First-principles data

crystal, symmetry, case, functional, remark, result
trigonal ordered AlSe0.75S0.25, P3m1, -, PET-MAD-S 1.6+D3(BJ) (machine-learned potential), -, elastic constant C44 7.41 GPa
tetragonal ordered Zn2Sn0.5Si0.5O4, I-4, under biaxial strain of -0.5% in the (110) plane, PET-OMat-S (machine-learned potential), -, volume 12.8 Å³ per atom
InSbSTe2, -, sheet, revPBE+D3(BJ), without LO-TO splitting, highest zone-center phonon frequency 248 cm⁻¹
orthorhombic La3Fe2NiZn, Amm2, -, DFT (PBE), -, net magnetic moment 0.00 μB per atom